Computed values

r²SCAN gives Ga substituting for Sn in Zr5AgSn3 (space group P63/mcm) (16.7% Ga) a lattice parameter a of 8.683 Å, a c lattice constant of 5.907 Å, an avg. dopant–NN distance (9 neighbors) of 2.992 Å and an atomic volume change ΔΩ/Ω_0 of -1.407 %.
PBEsol predicts that SrCaGe2N2 (space group P2_1/m) has a mean atomic volume of 16.8 Å^3/atom.
HSE06 gives the (10-10) facet of MgO (magnesium oxide) (space group P6_3mc) (slab thickness = 11.3 Å) an E_vac − E_VBM of 5.93 eV. Measurements on MgO (Fm-3m) find an ionisation energy of 9.1 eV (UPS).
PBEsol predicts that hexagonal tantalum disilicide has a density of electronic states g(E) within roughly 0.4 eV on either side of the Fermi level of 0.309 states/eV per atom.